Calculations on the (01-11) facet of RePt2 in P-3m1 with r2SCAN+rVV10 yield an electron work function of 5.46 eV.